Calculated properties

- a-Ga2O3, Ga atom (bonded to 4 O; 3.34 Å from the defect) at interstitial H (charge -1; as a hydroxyl; nearest metals Ga at 2.4 Å, Ga at 2.5 Å, Ga at 2.7 Å, Ga at 3.3 Å and Ga at 3.3 Å): HSE06 on r²SCAN geometries (remark: such values missed their lab check; a learned potential made the glass; metals trap two of the electrons; includes a lasting rearrangement of the glass) ⁷¹Ga quadrupolar coupling constant C_Q -20.1 MHz
- amorphous 1:4:1 indium-gallium-zinc oxide, Ga atom (bonded to 4 O at 1.82 to 1.93 Å), quenched structure 7, no defects: HSE06 on r²SCAN geometries (remark: such values missed their lab check; a learned potential made the glass) ⁷¹Ga quadrupolar coupling constant C_Q 23.1 MHz